Computed values

LAK on r2SCAN geometries gives an O atom (bonded to 2 In and 2 Zn; 3.94 Å from the defect) at interstitial H (charge +1; as a hydroxyl; nearest metals Ga at 2.3 Å, In at 2.5 Å, In at 2.8 Å, In at 3.1 Å and Zn at 3.2 Å) in a-InGaZnO₄ (cooling rate 3 K/ps) (remark: such values missed their lab check; a learned potential made the glass) a C_Q(¹⁷O) of 1.82 MHz.